Computed values

Within PET-OMAD-S (machine-learned potential), ordered SnSe0.25Te0.75 (space group P4/mmm) is found to have a ΔH_f of -0.3 eV per atom.